Computed values

Compound & Symmetry & Theory & S-wave velocity of the polycrystalline material [km/s] & Debye temperature Θ_D from the average sound velocity [K] \\
\hline
monoclinic La4Ni3Pt3Mn2Si8 & C2 & SevenNet-l3i5 (machine-learned potential) & 2.305 & 298.0 \\
monoclinic RuOs3Te4Se4 & C2/m & PET-MAD-S 1.6 (machine-learned potential) & 2.871 & 341.2 \\
monoclinic K4Si2As3P & Cm & MACE-MPA-0+D3(BJ) (machine-learned potential) & 1.894 & 209.2 \\
orthorhombic Fe-Co-Ni-Pt compound FeCoNi5Pt & Immm & MACE-MPA-0 (machine-learned potential) & 3.162 & 461.4 \\
monoclinic Y-Sc-Ni-Zn compound Y2ScNiZn2 & P2/m & GGA-PBEsol & 2.580 & 318.5 \\
monoclinic Sr4Ga2SiGeN2 & Pm & PET-OMat-S (machine-learned potential) & 2.733 & 313.7 \\
orthorhombic copper tantalum niobium antimonide Cu2TaNb3Sb6 & Fmm2 & PET-OMAD-S (machine-learned potential) & 2.740 & 338.5 \\
monoclinic silver aluminum indium selenide Ag4AlIn3Se8 & C2 & PET-OMat-S (machine-learned potential) & 1.655 & 182.5 \\
triclinic zirconium titanium tantalum silicide ZrTi3Ta6Si8 & P1 & MACE-MPA-0 (machine-learned potential) & 3.313 & 435.4 \\
rhombohedral BaMgSeSO8 & R3 & MACE-MPA-0 (machine-learned potential) & 2.667 & 366.7 \\
orthorhombic Ta-Mo-W-Co compound Ta6Mo3W2Co & Immm & EAM (force field) & 2.304 & 301.9 \\
tetragonal Al4SnSiSe2 & I-4 & PET-OMAD-S+D3(BJ) (machine-learned potential) & 2.670 & 307.4 \\
cubic Zr-Au-Al-Ga compound Zr4Au4AlGa3 & P-43m & MACE-MPA-0 (machine-learned potential) & 2.006 & 243.2 \\
triclinic Cd4HgSeTe4 & P1 & Stillinger-Weber (force field) & 1.788 & 186.2 \\
monoclinic Sc2SiGeO7 & P21 & rigid-ion Morse (force field) & 4.379 & 634.5 \\
monoclinic Ba3Sr3S2Te2Se2 & P2/m & r²SCAN & 2.301 & 232.0 \\
rhombohedral Ba-Ca-Pt-Cu compound Ba3CaPt6Cu2 & R3m & r²SCAN & 1.738 & 213.5 \\
PdPtAuZn & I4/mmm & PET-OMat-S (machine-learned potential) & 1.649 & 222.0 \\
tetragonal Ta-Ti-Fe compound Ta5TiFe2 & P-4m2 & EAM (force field) & 1.934 & 254.3 \\
orthorhombic barium strontium copper germanide BaSrCu2Ge6 & Amm2 & MACE-MPA-0 (machine-learned potential) & 1.832 & 220.2 \\
monoclinic Mn-Co-Ni compound Mn2CoNi12 & C2/m & MACE-MPA-0 (machine-learned potential) & 3.155 & 469.6 \\
Al4PAsSb2 & P3m1 & GGA-PBEsol & 2.948 & 333.4 \\
orthorhombic rubidium zirconium antimonide Rb2ZrSb2 & Ibam & GGA-PBEsol & 1.188 & 114.3 \\
monoclinic RhAsP & P21/c & GGA-PBEsol & 3.727 & 488.5 \\
Mg2Sn2GeO8 & C2 & MACE-MPA-0+D3(BJ) (machine-learned potential) & 3.235 & 471.8 \\
V8Au2AlSiB4 & Imm2 & MACE-MPA-0 (machine-learned potential) & 2.598 & 371.6 \\
orthorhombic Ta-V-Ni-Zn compound TaV2Ni6Zn3 & Cmmm & r²SCAN & 3.009 & 437.4 \\
monoclinic cadmium tantalum niobium oxide Cd2TaNbO7 & Cm & SevenNet-l3i5 (machine-learned potential) & 2.122 & 282.3 \\
orthorhombic Ti-Sn-Pb compound Ti12Sn3Pb & Imm2 & PET-MAD-S 1.6 (machine-learned potential) & 2.092 & 267.3 \\
triclinic W-Mo-Al-Ni compound W2Mo8AlNi & P-1 & SevenNet-l3i5 (machine-learned potential) & 2.185 & 294.7 \\
triclinic hafnium titanium selenide HfTi3Se8 & P1 & SevenNet-l3i5+D3(BJ) (machine-learned potential) & 2.043 & 249.6 \\
orthorhombic Zr-Co-Rh-Ni compound Zr4Co5RhNi6 & Fmmm & PET-OMat-S (machine-learned potential) & 3.088 & 432.9 \\